Simulation summary

[DFT-HSE06] α-quartz SiO2 (P3221), Mg on Si's site next to N on O's site, charge 0, spin 1/2, about C1 symmetry, nucleus: O with 2 Si at 1.60 to 1.62 Å, 2.76 Å from the atom with the most spin: isotropic ¹⁷O HFCC = -9.29 MHz, ¹⁷O anisotropic HFCC A_aniso (A∥ = A_iso + 2A_aniso) = -2.35 MHz, oxygen-17 quadrupole coupling constant (QCC) = -5.65 MHz, quadrupole asymmetry parameter = 0.09, site spin magnetisation (Voronoi-cell integration) = 0.013 electrons, integrated s spin density inside the atomic PAW sphere = 0.001 electrons
[r2SCAN on HSE06 geometries] monoclinic HfO2 (P21/c, No. 14), iron at the hafnium position, charge -1, spin 5/2, about C1 symmetry, nucleus: O with 1 Fe at 1.96 Å and 2 Hf at 2.02 to 2.11 Å, 1.96 Å from the atom with the most spin (remark: in a test radical the isotropic part was over 25% off the all-electron value): isotropic ¹⁷O HFCC = -16.2 MHz, ¹⁷O anisotropic HFCC A_aniso (A∥ = A_iso + 2A_aniso) = -2.93 MHz